Formula; Case; Functional; Remark; Si-H bond length, charge state 0 [angstrom]; Harmonic Si-H stretching-mode wavenumber (q = 0) [cm^-1]; Fundamental Si-H stretch frequency (anharmonic), charge state 0 [cm^-1]; Harmonic Si–D stretching frequency, charge state 0 [cm^-1]; Anharmonic Si–D stretching-mode wavenumber (q = 0) [cm^-1]
P on Si's site with added H near the interface of nitrided SiO2 on the polar faces of 4H-SiC; nitrided SiO2/4H-SiC interface 1 (Si face, (0001)), 0.7 Å into the 4H-SiC; r²SCAN; "one site in one model; this method missed its lab check"; 1.478; 2238; 2171; 1611; 1576
Si-site N complexed with H in the vicinity of the Si(001)–HfO2 interface; 8.2 Å deep in Si, interface 2, bottom Si(001)/HfO2 interface; r²SCAN; "one site in one model; the passivant doesn't stay bonded at the defect; this method missed its lab check"; 1.473; 2255; 2159; 1622; 1573
a Si dangling bond (backed by three N) with added H near the interface of Si3N4 on the polar faces of GaN; 5.1 Å into the amorphous Si3N4 from interface 2, the N face, (000-1), of GaN against Si3N4; r²SCAN; "one site in one model; this method missed its lab check"; 1.471; 2288; 2227; 1646; 1614